Calculated properties

| formula | space group | case | theory | remark | result |
|---|---|---|---|---|---|
| TiVMn2S8 | P-1 | - | PET-OMat-S (machine-learned potential) | doubtful: it includes the strain energy of another functional's geometry | enthalpy of formation -0.8 eV per atom |
| filled skutterudite LaPt4Ge12 | - | neutral H_i center, 34-atom simulation cell | r2SCAN | - | density of states within about 0.4 eV of the Fermi energy 0.424 states/eV per atom |